{"formula": "6-cation-layer brookite TiO2(001) slab in vacuum", "case": "indexed in a 9.2 × 5.4 × 5.1 Å basis, double-sided HF adsorption, 2 per side per 50 Å² cell", "xc": "LDA on r2SCAN+rVV10 geometries", "remark": "not checked against measurements; these methods wrongly put other TiO2 phases below rutile", "E_rel (refs. bulk P42/mnm rutile and free HF, 0 K) [meV per cation]": -31.4, "total energy of the uncleaved crystal relative to that of bulk rutile (space group P42/mnm) [meV per cation]": -31.7}
{"formula": "hydroxylated α-Al2O3(1-102) surface with 4.1 terminal and 4.1 bridging OH groups per nm²", "case": "surface Al atom (bonded to 5 O, and to Cl of the adsorbate; 1.7 Å below the adsorbate-free surface's top heavy atom; one of 2 alike) beside the adsorbed product of the step O-H* + HfCl4 → O-HfCl3* + HCl, adsorbate coverage of 0.82 per nm²", "xc": "HSE06 ΔSCF on r2SCAN+rVV10 geometries", "remark": "its lab check passed, but had no case like this; its calibration, in a metal, may not carry over; the product may have lower forms", "Al 2p3/2 core-electron binding energy (CEBE) from the adsorbate-free substrate's vacuum level on a scale anchored to one measured line [eV]": 79.07}
{"formula": "amorphous HfO2 surface bearing 6.7 OH groups per nm²", "case": "tetrakis(dimethylamido)hafnium adsorbed on a full inhibitor layer of ethanethiol (bound by EtSH + OH* → C2H5S* + H2O; 3.3 per nm²), 1.19 nm² surface unit cell, gas-phase pressure of 10 Pa", "xc": "transition-state theory on r2SCAN+rVV10", "remark": "not checked against measurements; one patch of a glass that a learned potential made; with estimated vibrations", "log10 of the equilibrium fractional coverage of the molecular (non-dissociated) precursor state at 250 °C, ignoring its reactions": -14.2}
{"formula": "thermal ALD cycle [RuCl2(CO)3]2/purge/HCHO/purge for Ru growth on Ru(0001)", "case": "doses: 10 Pa for 2 s then 100 Pa for 10 s, with 5 s purges", "xc": "a mean-field microkinetic model on RPBE//rev-vdW-DF2 (worse than guessing on published processes)", "remark": "this model missed its lab check; the model has no sink for the precursor's carbon, so any that stays limits growth; self-limited growth", "net growth per cycle (GPC) of Ru at 300 °C [atoms/nm²]": 1.2}
{"formula": "the aqueous cleavage of the Al-Sb bond of Al(OH)2(H2O)-SbH2 (a cluster model of AlSb) by H3PO4", "case": "3 further explicit waters, etchant at 1 mol/L, a path on which the metal first binds the new group", "xc": "PBE0-D3(BJ)/SMD//B3LYP-D4", "remark": "this method missed its lab check; includes the metal's uptake of water; the metal may hold too few waters", "Gibbs free energy of the reactant complex relative to the separated reactants at 25 °C [kJ mol⁻¹]": -29.3, "free energy of the Al–O bond-forming transition state TS1 relative to the isolated reactants at 25 °C [kJ mol⁻¹]": 10.4, "Gibbs free energy of the first intermediate (bond intact, new non-water ligand on the metal) relative to the separated reactants at 25 °C [kJ mol⁻¹]": -42.8, "Gibbs free energy of TS2 (Al–Sb bond cleavage) relative to the separated reactants at 25 °C [kJ mol⁻¹]": -10.9, "Gibbs energy of the second intermediate relative to the separated reactants (with the bond broken and a new group other than water on the metal, 25 °C) [kJ/mol]": -27.8, "free energy of the third activated complex (H transfer) relative to the sum of the individual reactant free energies at 25 °C [kJ mol⁻¹]": -26.1}
{"formula": "gaseous AuCl(PMe3)", "case": "name: chloro(trimethylphosphine)gold", "xc": "PBE0-D3(BJ)//ωB97X-D3(BJ)", "remark": "not checked against measurements", "vertical IE [eV]": 8.90, "first adiabatic ionization energy [eV]": 8.68}
{"formula": "alpha-quartz silicon(IV) oxide", "case": "Al_Si–F_i center, charge +1, spin 1/2, about C1 symmetry, nucleus: F with 1 O at 1.41 Å, part of the defect, 2.98 Å from the atom with the most spin", "xc": "r2SCAN on HSE06 geometries", "remark": "a lower, rearranged state exists; HSE06, which gave the structure, may spread the hole too far; in a test radical the isotropic part was over 25% off the all-electron value", "Fermi contact hyperfine constant for ¹⁹F [MHz]": -4.82, "axial component b of the fluorine-19 hyperfine interaction (A∥ = a_iso + 2b) [MHz]": 0.62}
{"formula": "polar orthorhombic (Pca21) ZrO2 with Sc on 6.25% of the cation sites and compensating vacancies on 1.56% of the O sites", "case": "(111) film at -2% biaxial strain, one quasi-random Zr30Sc2O63 cell, uniform polarization reversal through the tetragonal structure", "xc": "r2SCAN+rVV10", "remark": "not checked against measurements; probably an upper bound", "ferroelectric switching barrier [meV per formula unit]": 23.5}
{"formula": "MoSi2(10-11) surface reaction CH3CC* → CH2CC* + H* (hexagonal crystal structure, Si-terminated slab)", "xc": "rev-vdW-DF2", "remark": "not checked against measurements", "ΔE of reaction with adsorbates at infinite separation [eV]": 0.68}
{"formula": "palladium", "sg": "Fm-3m", "case": "four-layer hexagonal inclusion on (111), two-interface total", "xc": "r2SCAN meta-GGA", "remark": "rough", "normal displacement across the fault (positive for expansion) [angstrom]": 0.09}
{"formula": "H in a subsurface interstitial site of stepped Ir(211)", "case": "least tightly bound of 7 adsorbed H per cell (9.6 per nm²), incorporated at its most favorable site 2.15 to 4.3 Å into the slab, with the others kept on the surface", "xc": "RPBE on rescaled rev-vdW-DF2 geometries", "remark": "the same calculation in rev-vdW-DF2 missed its lab check on pure metals", "relative energy (on-surface hydrogen taken as zero) [eV]": 1.40}
{"formula": "amorphous In-Ga-Zn-O (In:Ga:Zn = 2:2:1)", "case": "O atom (bonded to 2 In and 2 Ga at 1.85 to 2.57 Å), defect-free quenched configuration #7", "xc": "r2SCAN with semicore states", "remark": "such values missed their lab check; a learned potential made the glass", "oxygen-17 quadrupolar coupling C_Q [MHz]": -4.29}
{"formula": "amorphous Ga-Zn oxide (Ga:Zn = 1:5)", "case": "Zn atom (neighbours O at 1.91, 1.95 and 2.01 Å; H at 1.66 Å; nearest metal Ga at 2.76 Å; 1.5 Å from the defect) at an O vacancy holding one H (charge +1; as H on metal; the missing O was bonded to 1 Ga and 3 Zn; nearest metals Zn at 1.5 Å, Zn at 2.1 Å, Zn at 2.1 Å, Ga at 2.4 Å and Zn at 3.4 Å)", "xc": "HSE06 on r2SCAN geometries", "remark": "such values missed their lab check; a learned potential made the glass", "⁶⁷Zn quadrupole coupling constant (C_Q) [MHz]": 16.5, "asymmetry ηQ of the quadrupole coupling tensor": 0.77}
{"formula": "InGaZnO4 (amorphous)", "case": "O atom (neighbours Ga at 1.94 Å (which has 5 O), In at 2.08 Å (6 O), Zn at 2.12 Å (5 O), In at 2.39 Å (6 O); 2.18 Å from the defect) at an O vacancy (charge +2; the missing O was bonded to 1 In and 3 Zn; nearest metals Zn at 2.0 Å, Zn at 2.1 Å, In at 2.3 Å, Zn at 2.6 Å and In at 3.2 Å)", "xc": "LAK on r2SCAN geometries", "remark": "such values missed their lab check; a learned potential made the glass", "oxygen-17 quadrupolar coupling C_Q [MHz]": 3.33, "asymmetry ηQ of the quadrupole coupling tensor": 0.83}
{"formula": "H-terminated Si(110) (apart from the reaction site)", "case": "band of the Si-H stretch of SiH bonded to three Si (mixed with the Ge-H stretch of GeH3 bonded to Si; 2 modes per cell) at the reacting site before the step GeH3* → GeH* + H2(g) (at two bonded surface atoms (Si-GeH3 and Si-H)), 1.3 nm² supercell", "xc": "rev-vdW-DF2", "⟨d⟩ of the stretching bonds [angstrom]": 1.505}
{"formula": "gas-phase reaction MoF6 + Si(NH2)4 → Mo(NHSi(NH2)3)F5 + HF", "case": "second reactant: a molecular model of an amino group; surface modeled: silicon nitride", "xc": "ωB97M-V//ωB97X-D3(BJ)", "Eckart tunnelling factor κ at 100 °C for the highest TS": 1.1, "Eckart tunnelling factor κ at 200 °C for the highest TS": 1.1, "Eckart tunnelling factor κ at 300 °C for the highest TS": 1, "Eckart tunnelling factor κ at 400 °C for the highest TS": 1}
{"formula": "Ge(100)-p(2×2) + 1.6 F/nm², adsorbed on the bare buckled-dimer surface", "case": "surface unit cell of 1.28 nm²", "xc": "r2SCAN+rVV10", "remark": "from a provisional projection", "⟨ICOHP⟩ of intact Ge–Ge back bonds, before modification, surface Ge sites taking up 1 added F [eV]": -4.86, "mean ICOHP of the intact Ge–Ge back bonds after modification, for surface Ge bonded to 1 added F [eV]": -5.02}
{"formula": "cleavage of the Si-N bond in Si(NH2)3-N(SiH3)2 (Si3N4 cluster model) by aqueous HF in the presence of acetic acid", "case": "associative reaction path, 1 M etchant as a preformed complex, 3 added explicit waters", "xc": "ωB97M-V/C-PCM//B3LYP-D4", "remark": "this method missed its lab check; the change with temperature is unreliable; probably overstates the barrier, as another protonated group would leave first; another path, with a much lower barrier, may be taken instead; ωB97M-V's Si-N barriers are far below those from measured etch rates", "log10 of the Eyring rate constant per bond (s⁻¹) at 80 °C and 1 M preassociated etchant": -0.5}
{"formula": "dissociation of adsorbed AlH(CH3)2 into adsorbed Al(CH3)2 and H on Al/Sc-terminated Al3Sc(111) with 16.4 preadsorbed Al atoms per nm²", "case": "1.16 nm² surface supercell", "xc": "rev-vdW-DF2", "remark": "this method puts whole depositions too far uphill; the surface itself rearranges; the layer rearranges into a lower form than its reference; an adsorbed state may be short-lived", "ΔE of reaction with adsorbates at infinite separation [eV]": 0.19}
{"formula": "gaseous Pd(allyl)H⁺", "case": "doublet, rearranged, cation of: (allyl)hydridopalladium", "xc": "ωB97X-D3(BJ)", "minimum Pd-C distance [angstrom]": 2.186}
{"formula": "O vacancy filled by one H in amorphous In-Ga-Zn oxide, In:Ga:Zn atomic ratio 2:1:2", "case": "mean of the values at the individual sites", "xc": "HSE06 (relaxed in HSE06)", "remark": "a learned potential made the glass; not checked against measurements; leaves out levels buried in the valence band, so may be too shallow; some of its traps are shallow in r2SCAN, and may ionise in a larger cell", "filled KS defect level vs. CBM, q = -1 [eV]": -0.86}
{"formula": "unsupported (100) nanosheet comprising 6 cationic layers of orthorhombic Pca21-Hf0.5Zr0.5O2", "case": "polar axis c, Hf and Zr in alternate planes, 1×2 cell, bare, doped with 1 Si for Hf per 51 Å² cell, dopants in the outermost cation layer at the face with the lower vacuum level before doping", "xc": "PBEsol on r2SCAN+rVV10 geometries", "remark": "not checked against measurements; the doped film is only metastable", "Si dopant formation energy with α-cristobalite as the source and m-HfO2 as the sink [eV per Si]": -0.036, "Δ(ΔE_vac) on doping (higher minus lower vacuum-level face of the undoped film) [eV]": 0.05}
{"formula": "3C-carborundum", "sg": "F-43m", "case": "In_C, defect density 1e20 cm-3, +2 charge state, 3 unpaired spins, electron-phonon scattering not included", "xc": "r2SCAN + T-matrix and Boltzmann transport", "remark": "this method missed its lab check on dopants that give free carriers; the defect's scattering is probably a little low; leaves out scattering by the defect's spin or reorientation; may not be converged in the phonon mesh", "lattice thermal conductivity (T = 300 K, boundary mean free path Λb = 20 nm) [W m-1 K-1]": 28.1, "lattice thermal conductivity (T = 300 K, boundary mean free path Λb = 100 nm) [W m-1 K-1]": 60.0, "lattice thermal conductivity (T = 300 K, boundary mean free path Λb = 1000 nm) [W m-1 K-1]": 96.9}
{"formula": "β-gallia", "sg": "C2/m", "case": "V_Ga, charge -2, spin 1/2, on the Ga site with 4 O at a mean 1.84 Å, about Cs symmetry, nucleus: Ga with 6 O at 1.91 to 2.11 Å, 1.98 Å from the atom with the most spin, mean of 2 alike", "xc": "PBEsol on HSE06 geometries", "remark": "the state is in doubt; the isotropic part lacks core polarization", "isotropic hyperfine parameter a(⁶⁹Ga) [MHz]": -90.9, "dipolar hyperfine coupling T(⁶⁹Ga) (A∥ = A_iso + 2T) [MHz]": -0.35}
{"formula": "atomic H adsorbed on Mo(110) precovered with 6.8 N per nm²", "case": "1.75 nm² cell", "xc": "rev-vdW-DF2", "remark": "this method missed its lab check on clean surfaces", "ΔE_form, H2(g) reference [eV]": -0.58}
{"formula": "amorphous In-Ga-Zn-O (In:Ga:Zn = 5:1:6)", "case": "In atom (neighbours O at 2.13, 2.14, 2.14, 2.15 and 2.38 Å; nearest metal In at 3.06 Å; 2.05 Å from the defect) at an O vacancy (charge +1; the missing O was bonded to 2 In and 2 Zn; nearest metals In at 1.7 Å, In at 2.1 Å, Zn at 2.4 Å, Zn at 2.7 Å and Zn at 2.9 Å)", "xc": "LAK on r2SCAN geometries", "remark": "not checked against measurements; a learned potential made the glass; it may ionize in a larger cell; the isotropic part lacks core polarization; this form is never the stable one in HSE06", "isotropic ¹¹⁵In HFCC [MHz]": 646, "¹¹⁵In hyperfine coupling tensor principal component (smallest in magnitude) [MHz]": 613, "¹¹⁵In HFCC (intermediate-magnitude principal component) [MHz]": 615, "principal ¹¹⁵In hyperfine coupling constant of greatest magnitude [MHz]": 712}
{"formula": "wurtzite GaN(0001) sandwiched between short-circuited Ti-terminated TiB2(0001) electrodes", "case": "ferroelectric: 8 cation layers, single domain, electrodes: AlB2-type TiB2 strained to the ferroelectric, interfaces: abrupt", "xc": "RPBE on r2SCAN+rVV10 geometries", "remark": "not checked against measurements; the electrode is strained by up to 5.2%; carriers spilled into the film in r2SCAN+rVV10, so barriers and fields reflect a pinned band edge, not the interface", "out-of-plane internal field E_int in the film (positive if parallel to the polarization) [MV/cm]": 5.0}
{"formula": "amorphous phase of Si4O5N2", "case": "one NO molecule, lowest-energy site in one cell, centered 2.79 Å from the nearest atom of the pristine glass, shortest contact N–O 2.72 Å", "xc": "rev-vdW-DF2 on r2SCAN+rVV10 geometries", "remark": "not checked against measurements; a learned potential made the glass; the search can miss sites where the gas takes an electron or reacts; a structure isn't fully relaxed", "incorporation energy relative to the isolated gas species (negative if bound) [eV]": -0.15}
{"formula": "amorphous In-Ga-Zn-O (In:Ga:Zn = 1:1:4)", "case": "Zn atom (neighbours O at 1.87, 1.97 and 1.97 Å; H at 1.68 Å; nearest metal In at 2.66 Å; 1.68 Å from the defect) at interstitial H (charge -1; as H on metal; nearest metals Zn at 1.7 Å, In at 1.8 Å, Zn at 2.6 Å, Ga at 3.2 Å and Zn at 3.2 Å)", "xc": "r2SCAN ΔSCF", "remark": "not checked against measurements; a learned potential made the glass; usually not the lowest form at this charge; without the cell's charged background, about 0.2 eV higher per unit of positive charge", "Zn 2p core-level binding energy shift relative to the Zn average in the defect-free film [eV]": 0.10}
{"formula": "gas-phase electron-impact dissociative ionization B2(OH)4 + e⁻ → H⁺ + HOB(OH)B(O)OH + 2e⁻", "case": "parent molecule: tetrahydroxydiboron", "xc": "ωB97M-V//ωB97X-D3(BJ)", "remark": "not checked against measurements", "thermodynamic threshold energy at 0 K [eV]": 17.98}
{"formula": "HfZrO4", "sg": "Pc", "case": "interstitial Ta, an ordered alloy, in the lowest form on its migration path", "xc": "HSE06 hybrid DFT", "remark": "a rival form or path lies close; the supercell may bias an open shell's anisotropy; not checked against measurements", "lowest principal value of the elastic dipole tensor for q = +2, EF = E_VBM (positive = expansive) [eV]": 18.9, "middle of the three eigenvalues of the elastic dipole P, charge state q = +2, Fermi level pinned at the VBM, P > 0 for expansion [eV]": 25.1, "P_max(q = +2, EF = E_VBM), largest eigenvalue of the elastic dipole tensor (positive = expansion) [eV]": 29.2}
{"formula": "C(ads) on TiSi(210) (Si termination, cell axes b < c < a)", "xc": "RPBE//rev-vdW-DF2", "remark": "the same calculation in rev-vdW-DF2 missed its lab check; the surface itself rearranges", "formation energy (reference species: CH4(g), H2(g)) [eV]": 2.61}